The (11-20) surface of CsY2TlSe4 [P-6m2] (4.1 Å film) was studied in HSE, where its VBM depth below vacuum equals 5.73 eV.

M'-type YbTaO4(010) (film thickness 16.0 Å) was studied in HSE (remark: 4f levels left out), where its VBM depth below vacuum equals 8.85 eV.

Within LDA, Ca2CdAsBi(110) [Cmc21, #36] (film thickness 8.6 Å) is found to have a VBM depth below vacuum of 3.27 eV.

Within PBEsol+D3(BJ), a two-dimensional (2D) nanosheet of MgTe [R-3m, #166] (4L) is found to have a VBM depth below vacuum of 5.68 eV.

Within HISS+SOC, a sheet of CuSe2Cl [P21/c] (1 layer) is found to have a VBM depth below vacuum of 6.76 eV.

A two-dimensional (2D) nanosheet of InGa2TeSe2 [Cm, #8] (2L) was studied in r²SCAN+D3(BJ) (remark: doubtful), where its VBM depth below vacuum equals 5.28 eV.

A two-dimensional (2D) nanosheet of SrHI [P4/nmm, #129] (1 layer thick) was studied in HSE06+D3, where its VBM depth below vacuum equals 7.20 eV.

KMnCl3(100) [P4/mbm, #127] (film thickness 6.9 Å) was studied in HSE (remark: not the ground state), where its VBM depth below vacuum equals 6.47 eV.

The (110) surface of MgCdSSe [P4/mmm] (8.2 Å film) was studied in r²SCAN, where its VBM depth below vacuum equals 5.00 eV.

Within HISS, the (11-20) surface of YScAl2N4 [R3m] (6.2 Å film) is found to have a VBM depth below vacuum of 4.69 eV.

MgCd2STe2(010) [Cm, #8] (film thickness 8.8 Å) was studied in r²SCAN+D3(BJ)-ATM, where its VBM depth below vacuum equals 5.99 eV.

The (11-20) surface of Pb2CdSTe2 [P-3m1] (8.7 Å film) was studied in GGA-PBEsol, where its VBM depth below vacuum equals 4.81 eV.

A slab model of the (001) surface of RbNaCdO2 (slab thickness of about 7 Å, indexed in the ordered cell, Rb atoms nearest the surface replaced with Tl) was studied in LDA, where its VBM depth below vacuum equals 4.73 eV.

NaICl2(10-10) [P63/mmc, #194] (film thickness 7.6 Å) was studied in LDA, where its VBM depth below vacuum equals 6.19 eV.

Within PBEsol+D3(BJ), ordered Ba0.25Sr0.75S(110) [P4/mmm, #123] (film thickness 12.2 Å) is found to have a VBM depth below vacuum of 4.04 eV.

A two-dimensional (2D) nanosheet of ordered W0.5Mo0.5S2 [Cm, #8] (2L) was studied in LDA (remark: doubtful), where its VBM depth below vacuum equals 5.64 eV.